Computed values

Within r2SCAN molecular dynamics, one impact of a neutral 50 eV Ar atom on rearranged form of amorphous SiO2 with F (incident along the normal, on a line that passes 0.56 Å from F 1.4 Å below the top and 0.92 Å from Si 2.3 Å below the top, slab at 0 K) (remark: one trajectory, not a mean; a learned potential made the glass) is found to have a closest approach d_min of the incident particle to any F atom of 1.41 Å, a closest approach d_min of the incident particle to any O atom of 1.99 Å, a closest approach d_min of the incident particle to any Si atom of 1.64 Å, a maximum recoil energy of any O target atom of 21.22 eV, a maximum recoil energy of any Si target atom of 4.69 eV and a maximum recoil energy of any F target atom of 28.26 eV.